Calculated properties

Crystal	Case	Functional	Remark	Result
5-atom Co cluster on bare distorted cubic TaN(100)	lowest form found, unreacted with the surface	r2SCAN+rVV10	this method missed its lab check; the slab's magnetism may be an artefact; a soft, vacancy-free slab, unlike the real crystal	cluster binding energy per atom vs. separated adatoms on the surface (positive = bound) 0.80 eV; E_(N−1) + E_1 − E_N (adsorbed clusters and isolated adatom) 1.35 eV; per-atom atomisation energy of the adsorbed cluster into gas-phase atoms, leaving the clean slab 3.67 eV; dissociation energy into adsorbed 3-atom and 2-atom clusters 1.17 eV
Mo_3 on NH-terminated TiN(111), NH filling every site of the next N layer	lowest form found, unreacted with the surface	DFT-PBEsol	the same calculation in r2SCAN+rVV10 missed its lab check; rests on an intact structure that is metastable against reacting with the surface; an idealized termination	cluster binding energy per atom vs. separated adatoms on the surface (positive = bound) 0.34 eV; E_(N−1) + E_1 − E_N (adsorbed clusters and isolated adatom) 0.80 eV; formation energy per atom relative to the bulk metal 2.61 eV; per-atom atomisation energy of the adsorbed cluster into gas-phase atoms, leaving the clean slab 4.51 eV
In_2 on α-cristobalite SiO2(101) with 4.9 F/nm²	lowest form found, unreacted with the surface	DFT-PBEsol	the same calculation in r2SCAN+rVV10 missed its lab check	cluster binding energy per atom vs. separated adatoms on the surface (positive = bound) 0.65 eV; E_(N−1) + E_1 − E_N (adsorbed clusters and isolated adatom) 1.30 eV; per-atom atomisation energy of the adsorbed cluster into gas-phase atoms, leaving the clean slab 0.82 eV
Bi_3 cluster on Ru(0001) with a 1/4 ML (2×2) O overlayer in hcp hollow sites	lowest form found, unreacted with the surface	r2SCAN+rVV10	this method missed its lab check; the slab's magnetism may be an artefact	cluster binding energy per atom vs. separated adatoms on the surface (positive = bound) -0.04 eV; E_(N−1) + E_1 − E_N (adsorbed clusters and isolated adatom) 0.14 eV; per-atom atomisation energy of the adsorbed cluster into gas-phase atoms, leaving the clean slab 3.69 eV